DFT results

We ran DFT-PBEsol on tetragonal BaZnTiSe4 [P4/nbm, tetragonal] and found that its elastic stiffness coefficient c13 is 16.34 GPa, its elastic stiffness coefficient c33 is 69.80 GPa, its elastic stiffness coefficient c44 is 15.49 GPa, its ν (Hill average) is 0.270, its speed of sound (longitudinal, polycrystalline) is 3.321 km/s and its isotropic aggregate V_S is 1.864 km/s.
We ran DFT-PBEsol on tetragonal PdPt3Ni4Sn8 [I4mm, tetragonal] and found that its V/N is 18 Å^3/atom.
We ran SevenNet-0 (machine-learned potential) on the neutral point defect Va_{Pd} (11-fold site) in monoclinic PtPdSi [Cm, monoclinic] (27-atom supercell, referenced to the pure elements) (remark: doubtful: it relaxed to a cell whose proportions differ from the given one's by over 8%) and found that its energy of formation is 0.9 eV.
We ran PET-OMat-S (machine-learned potential) on tetragonal Ta2IrCo2 [P4/mbm, tetragonal] and found that its K_0 is 250 GPa.
When the neutral point defect Zr_{Pd} in orthorhombic ZrPdSb [Pnma, orthorhombic] (24-atom supercell, referenced to the pure elements) is calculated with PET-MAD-S 1.6 (machine-learned potential), the energy of formation is 1.3 eV.
We ran r2SCAN+D3(BJ) on the neutral point defect Va_{Se} (site 5 of 8) in trigonal ZrSn4S2Se8 [P3m1, trigonal] (45-atom supercell, referenced to the pure elements) and found that its energy of formation is 1.5 eV.
We ran DFT-HSE06 on a (0001)-oriented rhombohedral FeRh4Si2 surface [R-3m, rhombohedral] (thickness t = 6.6 Å) (remark: doubtful) and found that its workfunction is 4.5 eV.
When the (110) surface of HfZn2Ga2 [Cmcm] (7.6 Å film) is calculated with DFT-HSE06 (remark: doubtful), the density of states within about 0.2 eV of the Fermi energy is 0.241 states/eV per atom.
We ran DFT-r2SCAN on the neutral point defect Mg_{Sc} (8-fold site) in tetragonal Mg5Sc3 [I4/mmm, tetragonal] (32 atoms per supercell) and found that its mean radial displacement of the defect's first coordination shell (positive outward) is -0.044 Å and its largest displacement magnitude among host-lattice atoms is 0.044 Å.
When the neutral point defect Al_{i} in monoclinic InGa5AlSb7 [Cm, monoclinic] (42-atom supercell, referenced to the pure elements) is calculated with r2SCAN+SOC (remark: doubtful: it includes the strain energy of another functional's geometry), the energy of formation is 1.9 eV.
We ran r2SCAN+SOC on a (100)-oriented orthorhombic SrCa2Zn2 surface [Cmmm, orthorhombic] (thickness t = 6.6 Å) (remark: doubtful: it includes the strain energy of another functional's geometry) and found that its surface energy is 0.6 J m⁻².
We ran DFT-r2SCAN on the point defect Pt_{Ni} (next to 1 Ge, 3 Ni, 6 Ru and 4 Si) in trigonal Ru2Ni5Ge2Si2 [P3m1, trigonal] (sublattice concentration 1/15) and found that its density of states within about 0.4 eV of the Fermi energy is 0.567 states/eV per atom.
When the neutral point defect Va_{F} (site 1 of 2) in monoclinic CsPd2F5 [C2/c, monoclinic] (32-atom supercell, referenced to the pure elements) is calculated with DFT-PBEsol, the energy of formation is 2.3 eV.
When the (11-20) surface of BaPdCuSi [R3m] (8.4 Å film) is calculated with MS1, the density of states within about 0.2 eV of the Fermi energy is 0.585 states/eV per atom.
We ran optB88-vdW on the point defect Ta_{Ti} in tetragonal TiMoCu [P4/nmm, tetragonal] (sublattice concentration 1/8) and found that its density of states within about 0.4 eV of the Fermi energy is 0.610 states/eV per atom.
We ran MACE-MPA-0 (machine-learned potential) on the neutral point defect Va_{Bi} (site 2 of 2) in rhombohedral SnGeBi2Te5 [R3m, rhombohedral] (36-atom supercell, referenced to the pure elements) (remark: doubtful: it includes the strain energy of another functional's geometry) and found that its energy of formation is 0.9 eV.